Q: What does r²SCAN+U give for Sr3V2O6 (space group P-1, No. 2)?
A: The elastic constant (C24) is -4.3 GPa, the elastic constant (C25) is 11.4 GPa, the elastic constant (C26) is 3.6 GPa, the elastic constant (C34) is 2.2 GPa, the elastic constant (C35) is 7.3 GPa and the elastic constant (C36) is 15.0 GPa.

Task: estimate the r²SCAN result for Ti2VAl (space group P4/mmm, No. 123).
Answer: elastic constant (C11) 153 GPa, elastic constant (C12) 120 GPa, elastic constant (C13) 102 GPa, elastic constant (C33) 178 GPa, elastic constant (C44) 78.4 GPa and elastic constant (C66) 92.6 GPa

Q: What does r²SCAN give for Dy2MgSi2 (space group P4/mbm, No. 127)?
A: The elastic constant (C11) is 143 GPa, the elastic constant (C12) is 45.0 GPa, the elastic constant (C13) is 56.6 GPa, the elastic constant (C33) is 145 GPa, the elastic constant (C44) is 87.1 GPa and the elastic constant (C66) is 76.1 GPa.

Q: What does r²SCAN give for Na2BeO2 (space group P21/c)?
A: The elastic constant (C44) is 30.6 GPa, the elastic constant (C55) is 34.3 GPa, the elastic constant (C66) is 25.3 GPa, the elastic constant (C15) is -13.5 GPa, the elastic constant (C25) is -6.3 GPa and the elastic constant (C35) is -8.9 GPa.

Q: What does r²SCAN+U give for SrCo3O6 (space group C2/m, No. 12)?
A: The elastic constant (C46) is 15.6 GPa.

Task: estimate the r²SCAN+U result for La4Co3FeO12 (space group P-1, No. 2).
Answer: elastic constant (C45) -6.9 GPa, elastic constant (C46) 9.2 GPa and elastic constant (C56) 7.9 GPa

Q: What does r²SCAN give for Fe4Pd5Pt4 (space group I4/m, No. 87)?
A: The elastic constant (C16) is -16.0 GPa.

Task: estimate the r²SCAN+U result for Ca2MnAlO5 (space group Ima2).
Answer: elastic constant (C11) 190 GPa, elastic constant (C12) 119 GPa, elastic constant (C13) 98.1 GPa, elastic constant (C22) 222 GPa, elastic constant (C23) 77.7 GPa and elastic constant (C33) 244 GPa

Task: estimate the r²SCAN result for YPd4Au3 (space group Pmma, No. 51).
Answer: elastic constant (C11) 238 GPa, elastic constant (C12) 115 GPa, elastic constant (C13) 112 GPa, elastic constant (C22) 176 GPa, elastic constant (C23) 128 GPa and elastic constant (C33) 193 GPa

Q: What does r²SCAN give for Zr2VNi4As4 (space group Pm, No. 6)?
A: The elastic constant (C46) is -4.6 GPa.

Q: What does r²SCAN give for La2Au4GaSi3 (space group P-4m2, No. 115)?
A: The elastic constant (C11) is 169 GPa, the elastic constant (C12) is 66.7 GPa, the elastic constant (C13) is 97.3 GPa, the elastic constant (C33) is 151 GPa, the elastic constant (C44) is 59.0 GPa and the elastic constant (C66) is 44.4 GPa.

Task: estimate the r²SCAN result for Ag10Si4O13 (space group P-1, No. 2).
Answer: elastic constant (C44) 10.3 GPa, elastic constant (C55) 13.4 GPa, elastic constant (C66) 31.2 GPa, elastic constant (C14) 2.7 GPa, elastic constant (C15) -1.1 GPa and elastic constant (C16) -9.4 GPa